crystal & space group & method & result \\
\hline
La$_{14}$MgBi & No. 123 & DFT-r2SCAN & DOS at the Fermi level (SOC included) 0.97 per eV per atom \\
MgRuPdSn & No. 216 & DFT-r2SCAN & DOS at the Fermi level (SOC included) 0.40 per eV per atom \\
Pd5AgBi & P4/mmm & DFT-r2SCAN & DOS at the Fermi level (SOC included) 0.57 per eV per atom \\
Ag$_{4}$SbSe$_{5}$ & No. 87 & DFT-r2SCAN & DOS at the Fermi level (SOC included) 0.49 per eV per atom \\
Sr$_{2}$YPd$_{3}$Sb$_{4}$ & No. 115 & r2SCAN+rVV10 & DOS at the Fermi level (SOC included) 0.48 per eV per atom \\
K2PaTe3O12 & R-3m & DFT-r2SCAN & DOS at the Fermi level (SOC included) 0.08 per eV per atom \\
Ba$_{2}$Ag$_{3}$SnSb$_{4}$ & No. 115 & r2SCAN+rVV10 & DOS at the Fermi level (SOC included) 0.19 per eV per atom \\
Y$_{2}$Cu$_{3}$AuGe$_{4}$ & No. 115 & DFT-r2SCAN & DOS at the Fermi level (SOC included) 0.36 per eV per atom \\
2H-Au & - & DFT-r2SCAN & DOS at the Fermi level (SOC included) 0.30 per eV per atom \\
Sc2TaC2 & C2/c & DFT-r2SCAN & DOS at the Fermi level (SOC included) 0.32 per eV per atom; E$_{coh}$ (SOC) 6.88 eV atom⁻¹ \\
monoclinic Na₃Cu₂US₆ & #12 & DFT-r2SCAN & DOS at the Fermi level (SOC included) 0.31 per eV per atom \\
Ba$_{2}$MgPt$_{2}$Sn$_{3}$ & No. 8 & DFT-r2SCAN & DOS at the Fermi level (SOC included) 0.40 per eV per atom \\
PaRhIn$_{5}$ & No. 123 & DFT-r2SCAN & DOS at the Fermi level (SOC included) 0.64 per eV per atom \\
TiIr2Zn & P4/mmm & DFT-r2SCAN & DOS at the Fermi level (SOC included) 0.33 per eV per atom; E$_{coh}$ (SOC) 5.47 eV atom⁻¹ \\
La2Au17 & R-3m & DFT-r2SCAN & DOS at the Fermi level (SOC included) 0.41 per eV per atom \\
Hf$_{2}$Al$_{3}$Si$_{2}$ & No. 12 & DFT-r2SCAN & DOS at the Fermi level (SOC included) 0.40 per eV per atom; E$_{coh}$ (SOC) 5.01 eV atom⁻¹ \\
AgAu4Zn8 & Pmm2 & DFT-r2SCAN & DOS at the Fermi level (SOC included) 0.25 per eV per atom \\
MgPt$_{2}$Zn$_{6}$ & No. 12 & DFT-r2SCAN & DOS at the Fermi level (SOC included) 0.22 per eV per atom; E$_{coh}$ (SOC) 2.72 eV atom⁻¹ \\
EuPdPt & No. 74 & DFT-r2SCAN & DOS at the Fermi level (SOC included) 1.20 per eV per atom \\
Pd$_{12}$Pt$_{3}$Cu & No. 123 & DFT-r2SCAN & DOS at the Fermi level (SOC included) 1.39 per eV per atom \\
Na$_{3}$Y$_{2}$PaSe$_{6}$ & No. 12 & r2SCAN+rVV10 & DOS at the Fermi level (SOC included) 0.48 per eV per atom \\
Rh$_{2}$ZnSn$_{4}$ & No. 166 & DFT-r2SCAN & DOS at the Fermi level (SOC included) 0.37 per eV per atom \\
Hf$_{2}$Ta$_{2}$Al$_{3}$ & No. 191 & DFT-r2SCAN & DOS at the Fermi level (SOC included) 0.44 per eV per atom; E$_{coh}$ (SOC) 5.82 eV atom⁻¹ \\
Ca$_{2}$AgAu & No. 11 & DFT-r2SCAN & DOS at the Fermi level (SOC included) 0.63 per eV per atom \\
Cu$_{2}$NpI$_{6}$ & No. 12 & r2SCAN+rVV10 & DOS at the Fermi level (SOC included) 0.67 per eV per atom \\
Ta$_{2}$RhAl$_{3}$ & No. 194 & DFT-r2SCAN & DOS at the Fermi level (SOC included) 0.55 per eV per atom; E$_{coh}$ (SOC) 5.80 eV atom⁻¹ \\
Mg2Ir2Ga & Immm & DFT-r2SCAN & DOS at the Fermi level (SOC included) 0.38 per eV per atom \\
Ni$_{7}$Pt$_{5}$ & No. 12 & DFT-r2SCAN & DOS at the Fermi level (SOC included) 0.89 per eV per atom; E$_{coh}$ (SOC) 4.87 eV atom⁻¹ \\
SrPdPt & Imma & DFT-r2SCAN & DOS at the Fermi level (SOC included) 0.55 per eV per atom \\
PuPtHg & No. 63 & DFT-r2SCAN & DOS at the Fermi level (SOC included) 0.77 per eV per atom \\
U$_{3}$Sb$_{4}$ & No. 220 & r2SCAN+rVV10 & DOS at the Fermi level (SOC included) 0.70 per eV per atom \\
FePd$_{4}$Au$_{3}$ & No. 123 & DFT-r2SCAN & DOS at the Fermi level (SOC included) 0.33 per eV per atom \\